Cs4Pd2Te3Se [C2/m], Cm order with 0% unlike pairs
functional: AM05
remark: doubtful: it includes the strain energy of another functional's geometry
heat of formation: -0.8 eV/atom

Zn$_{5}$S$_{2}$Se$_{2}$Te [No. 12]
functional: SOGGA
remark: doubtful: it includes the strain energy of another functional's geometry
heat of formation: -0.4 eV/atom

LaV$_{2}$B$_{2}$ [No. 139]
functional: SCAN
remark: doubtful: it includes the strain energy of another functional's geometry
heat of formation: -0.2 eV/atom

Ta$_{6}$WSi [No. 200]
functional: optB88-vdW
heat of formation: -0.1 eV/atom

HfTiPd$_{4}$ [No. 131]
functional: DFT-PBEsol
heat of formation: -0.7 eV/atom

BaMoWO$_{6}$ [No. 162]
functional: DFT-r2SCAN
heat of formation: -2.4 eV/atom

ZrRu$_{6}$Si$_{5}$ [No. 65]
functional: DFT-PBEsol
heat of formation: -0.7 eV/atom

Au$_{6}$CdPb [No. 25]
functional: DFT-HSE06
heat of formation: -0.1 eV/atom